Simulation summary

compound  symmetry  case  functional  result
B$_3$OsRe  Pnnm, No. 58  -  DFT (r2SCAN)  bulk modulus 359 GPa
Fe$_3$PdZr$_2$  R-3m, No. 166  (21-31) face  DFT (r2SCAN)  work function 3.77 eV
Al$_4$N$_3$Zr$_6$  Cmcm, No. 63  neutral aluminum vacancy, at the Al-rich extreme  DFT (r2SCAN)  formation energy 0.06 eV
Ir$_2$RhS$_4$  C2/m, No. 12  -  r²SCAN+rVV10  formation energy -0.52 eV/atom